* carbon dioxide-I: MACE-MPA-0+D3(BJ) (machine-learned potential) E − E(P42/mnm) -6.00 meV per atom
* tantalum disulfide (Pa-3): DFT-r2SCAN (remark: doubtful: it includes the strain energy of another functional's geometry) E − E(P42/mnm) 285.0 meV per atom
* carbon diselenide (Pa-3): r2SCAN+rVV10 (remark: doubtful: it includes the strain energy of another functional's geometry) E − E(P42/mnm) -17.21 meV per atom
* B1 beryllium oxide: TPSS (remark: doubtful: it includes the strain energy of another functional's geometry) E − E(P42/mnm) 394.8 meV per atom